{"compound": "(001)-oriented Ag1 As3 Ge2 surface", "space_group": "Cc", "system": "AgGe2 termination above 3 As", "method": "r²SCAN", "E_vac − EF [eV]": 4.4}
{"compound": "(100)-oriented epsilon-Fe5Al8 surface", "system": "a half layer of Fe termination above 2 Al", "method": "r²SCAN", "Δz of surface Fe (positive away from the slab center) [Å]": -0.32}
{"compound": "Nb2RuPtSn2", "space_group": "I-42d", "system": "(101) surface, ending in NbSn over Pt, NbSn and Ru, from the bulk band edges", "method": "r²SCAN", "ionization energy [eV]": 4.7}
{"compound": "(10-1)-oriented Co2 In4 Sn1 Zr4 surface", "space_group": "P2/m", "system": "In termination above In", "method": "r²SCAN", "surface energy [J m-2]": 1.1}
{"compound": "YMgAl1−xInx (x = 0.238)", "space_group": "P-62m", "system": "statistically disordered mixed crystal", "method": "r²SCAN", "average Y–Al nearest-neighbor distance [Å]": 3.17, "average Y–In nearest-neighbor distance [Å]": 3.21, "average Mg–Al nearest-neighbor distance [Å]": 2.88, "average Mg–In nearest-neighbor distance [Å]": 2.92}
{"compound": "(001)-oriented C4 Nb5 Ta1 surface", "space_group": "C2/m", "system": "Nb termination above C", "method": "r²SCAN", "E_vac − EF [eV]": 4.0}
{"compound": "(100)-oriented Ag2 S2 Se2 Si1 Sr1 surface", "space_group": "C2", "system": "Ag termination above SeS", "method": "r²SCAN", "mean in-plane tensile surface stress [N/m]": 1.4}
{"compound": "(10-11)-oriented 2H-YCuO2 surface", "space_group": "P63/mmc", "system": "a half layer of Y termination above O, from the bulk band edges", "method": "HSE", "ionization energy [eV]": 3.9}